At the PBEsol + Boltzmann transport with a constant relaxation time level, TlCu2Se2 (space group #139) (r2SCAN-optimized geometry) (remark: the same calculation in r2SCAN missed its lab check on Hall coefficients for a constant mean free path; so anisotropic that a polycrystal's value can lie far from the mean) shows a low-field ordinary Hall constant at 295 K for a field applied along the a direction (positive if hole-like) of 0.125 ×10⁻¹⁰ m³/C, a low-field ordinary Hall coeff. (295 K, B ∥ c, n-type negative) of 1.58 ×10⁻¹⁰ m³/C and an ordinary ⟨RH⟩ (295 K, B → 0, orientation average) of 0.609 ×10⁻¹⁰ m³/C. At the HSE06 level, a Sb_Al center in α-Al2O3 (spin state with total moment 1 μB for defect charge -1 and 0 μB for defect charge -2) (remark: such energies were too low in their lab check) shows a vertical photoionization energy for electron emission from charge state -2 of 2.74 eV and a vertical emission energy for recombination of a valence band hole with the defect in charge state -2 of 5.38 eV. At the r²SCAN level, a vacancy of C next to a vacancy of Si in 4H-SiC (space group P63mc) (4H polytype, charge -2, on the Si site with 4 C at 1.88 to 1.89 Å and the C site with 4 Si at 1.88 to 1.90 Å, atom: Si with 4 C at 1.78 to 1.91 Å, 3.0 Å from the defect) (remark: the vacancy's electrons may be shared out unevenly) shows a ground-state Bader charge of Si of 2.74 e and a Δq_Bader(Si) relative to the pristine bulk of 0.01 e. According to LAK on r²SCAN geometries, a Ga atom (bonded to 5 O; 3.35 Å from the defect) at an O vacancy (charge 0; the missing O was bonded to 3 Ga; nearest metals Ga at 1.4 Å, Ga at 1.5 Å, Ga at 2.1 Å, Ga at 3.2 Å and Ga at 3.3 Å) in a-GaZnO (Ga:Zn = 5:1) (remark: such values missed their lab check; a learned potential made the glass) has a quadrupole interaction constant C_Q of the ⁷¹Ga nucleus of 16.8 MHz. At the r²SCAN-D4//ωB97X-D3(BJ) level, the gas-phase dissociative ionization e⁻ + Si(CH2SiMe3)(OMe)3 → Si(OMe)3 + CH2SiMe3⁺ (rearranged) + 2 e⁻ (remark: not checked against measurements) shows a 0 K thermochemical threshold energy of 10.43 eV. According to ωB97M-V/C-PCM//B3LYP-D4, the aqueous oxidation of the Si-H bond of Si-H at a corner of a ten-atom cage cut from silicon and capped with H, as on a (111) face (a cluster model of silicon) by peracetic acid (oxidation by a one-step mechanism, 1 mol dm⁻³ etchant, 3 explicit water molecules added) (remark: this method missed its lab check) has a ΔG(separated reactants → reactant complex) at 25 °C of 33.8 kJ/mol and a G(product complex) − G(separated reactants) at 25 °C of -373.8 kJ/mol. According to r²SCAN, interstitial H in amorphous In-Zn oxide (In:Zn = 1:2) (charge +1, as a hydroxyl whose O is bonded to Zn at 2.04 Å, Zn at 2.10 Å, Zn at 2.26 Å, with the next O 2.21 Å from H) (remark: a learned potential made the glass; this method's wavenumbers just missed their lab check) has an O-H stretching mode frequency (harmonic) of 3622 cm-1, an O-H bond length of 0.973 Å and a q_Bader(H) of 0.58 e. According to HSE06, a Ga_i center in zincblende GaP (charge 0, spin 1/2, about Cs symmetry, nucleus: P with 4 Ga at 2.35 to 2.36 Å, 5.31 Å from the atom with the most spin, mean of 2 alike) (remark: this charge is never the stable one; the state is in doubt; the isotropic part lacks core polarization) has a ³¹P Fermi contact hyperfine constant of 49.5 MHz and a b(³¹P) (A∥ = a + 2b) of 4.08 MHz. At the rev-vdW-DF2 level, CH3C(O)CHC(CH2)O_ads on nickel (111) shows a shortest C–Ni bond length between adsorbate and surface of 2.01 Å, a shortest O–Ni bond length between adsorbate and surface of 1.94 Å, a maximum C-C bond length within the adsorbate of 1.51 Å and a r_max(C–O), adsorbate-internal bonds of 1.36 Å. At the rev-vdW-DF2 level, an ordered monolayer of the thiol C12H26S (R-SH → RS* + ½ H2, R = dodecyl) on bare Ta(110) surface (grafting density 3.72 molecules/nm², 2 per simulation cell) (remark: this kind of calculation missed its lab check; such tilts were far too large) shows an average angle between the molecular tails and the surface normal of 48 °. According to r²SCAN+rVV10, the AbA BcB CbC BcB polytype of 4-layer MoSe2 (stacking listed bottom to top, anions in uppercase) (remark: not checked against measurements) has a calculated bandgap of 1.12 eV. According to ωB97X-D3(BJ), gaseous RhCp(C2H4) (name: (cyclopentadienyl)(ethylene)rhodium) has a Rh Hirshfeld charge of 0.31 e, a total Hirshfeld charge of the cyclopentadienyl group of -0.10 e and a Hirshfeld charge on the C2H4 ligand of -0.21 e. According to HSE06, a v_Hf center in ferroelectric orthorhombic HfO2 (spin state with total moment 0 μB for defect charge 0 and 1 μB for defect charge -1) (remark: the same atoms are lower as another defect; a lower electronic state was found; such energies were too low in their lab check) has a photon energy of vertical emission on electron capture at charge 0, if radiative of 0.31 eV and a vertical absorption energy for exciting a valence band electron to the defect at charge 0 of 5.77 eV. At the RPBE on r²SCAN+rVV10 geometries level, one Sr atom on a free-standing 1H-WS2 sheet with an isolated W vacancy (remark: not checked against measurements; leaving the opening costs more) shows an activation energy for penetration of the sheet from the site where it lands of 1.38 eV. According to r²SCAN, an O vacancy (charge +1; the missing O was bonded to 2 In and 1 Ga; nearest metals Ga at 1.7 Å, In at 2.0 Å, In at 2.1 Å, In at 3.1 Å and Ga at 3.2 Å) in non-crystalline In–Ga–Zn oxide with [In]:[Ga]:[Zn] = 4:2:3 (remark: not checked against measurements; a learned potential made the glass; this form is never the stable one in HSE06) has a root-mean-square width of the entire electron spin resonance spectrum arising from indium, gallium and hydrogen hyperfine interactions of 126.2 mT, a root-mean-square width of the entire electron spin resonance spectrum arising from indium, gallium and hydrogen hyperfine interactions (neglecting the nucleus that broadens it most) of 71.8 mT and a participation ratio (PR) of the spin density as a fraction of a roughly 170-atom cell of 0.093. At the HSE06 on r²SCAN geometries level, a Zn atom (bonded to 5 O; 3.88 Å from the defect) at interstitial H (charge +1; as a hydroxyl; nearest metals Zn at 2.3 Å, Zn at 2.6 Å, In at 2.6 Å, In at 2.6 Å and Ga at 2.8 Å) in non-crystalline In–Ga–Zn oxide with [In]:[Ga]:[Zn] = 5:1:3 (remark: such values missed their lab check; a learned potential made the glass; the sign means little, as η is near 1) shows a C_Q(⁶⁷Zn) of 19.3 MHz. At the r²SCAN with HSE06 band edges level, a Mn_i center in ZrO2 (space group #29) (remark: a lower state may be missing; less sure for a partly filled d or f shell; the host's gap may be too narrow) shows a (4+/3+) level relative to the valence band maximum of 2.10 eV, a (4+/3+) level's depth below the conduction band minimum of 3.40 eV, a (3+/2+) level relative to the valence band maximum of 2.61 eV, a (3+/2+) level's depth below the conduction band minimum of 2.89 eV, a (2+/+) level relative to the valence band maximum of 3.35 eV and a (2+/+) level's depth below the conduction band minimum of 2.15 eV. According to GGA-PBEsol, W (space group #229) (fully relaxed (112)[-1-11] shear deformation) has a shear stress based on instantaneous area at a shear strain γ of 1.4% of 2.26 GPa, a shear stress based on instantaneous area at a shear strain γ of 3.5% of 5.58 GPa, a shear stress based on instantaneous area at a shear strain γ of 7% of 10.5 GPa, a shear stress based on instantaneous area at a shear strain γ of 10.5% of 14.6 GPa, a shear stress based on instantaneous area at a shear strain γ of 14% of 17.3 GPa and a shear stress based on instantaneous area at a shear strain γ of 17.5% of 18.3 GPa. At the r²SCAN+rVV10 + harmonic transition-state theory on rescaled rev-vdW-DF2 geometries and vibrations level, Si diffusion into the Al/Sc-terminated Al3Sc(111) surface (θ_Si = 1.1 atoms/nm², lowest surface minimum → lowest subsurface minimum ≤ 2.15 Å deep) (remark: not checked against measurements; the saddle leads to a state with a displaced host atom) shows a base-10 logarithm of the rate constant in s⁻¹ at 200 °C of 1.4, a base-10 logarithm of the rate constant in s⁻¹ at 300 °C of 3.4 and a base-10 logarithm of the rate constant in s⁻¹ at 400 °C of 4.8. According to r²SCAN+rVV10, the etch reaction ZnF2(s) + CH4(g) → ZnF(CH3)(g) + HF(g) of bulk ZnF2 (space group P42/mnm) has a total reaction energy per atom removed of 3.47 eV. According to B2GP-PLYP-D3(BJ)//ωB97X-D3(BJ), CoCl⁻ formation through loss of neutral OH in DEA to gaseous CoCl(OH) (remark: not checked against measurements) has a 0 K thermochemical threshold energy of 2.82 eV. According to a collision-limit estimate on PBE0-D3(BJ), the gas-phase reaction Mg(acac)2(PMe3) → Mg(acac)2 + PMe3 (acac: acetylacetonato) (remark: not checked against measurements) has a log10 k∞ (s⁻¹), upper bound, 200 °C of 12.7. At the HSE06-D3(BJ)//r²SCAN+rVV10 with a ωB97M-V cluster correction level, the etch step (*Ge)(*GeH)2GeH + NH3(g) → (*Ge)(*GeH)GeH(NH2) + *GeH2 (NH3 breaking the Ge-Ge chain bond) on Ge(110) surface with each topmost Ge atom bonded to one H atom (1.36 nm² surface cell) (remark: not checked against measurements) shows an E_ads of the reactant (negative if bound) of -0.17 eV and a product energy relative to the separated reactants of 1.16 eV. According to r²SCAN+rVV10, benzaldehyde adsorbed on amorphous SiO2 with 4.1 F per nm² (not dissociated, surface concentration 0.69E14 cm-2) (remark: one small patch, and a learned potential made the glass; the surface is metastable, as it has a lower form) has a net atoms-in-molecules (Bader) charge on the adsorbate of 0.02 e and an E_vac(after adsorption) − E_vac(before adsorption) of -0.52 eV.